Computed values

According to r²SCAN+D3(BJ)-ATM, Ca₄Cl₅F₃ (Pm, #6) (remark: doubtful: it includes the strain energy of another functional's geometry) has an excess enthalpy over a mechanical mixture of Pnma CaF₂ and Pnma CaCl₂ of 37.57 meV atom⁻¹.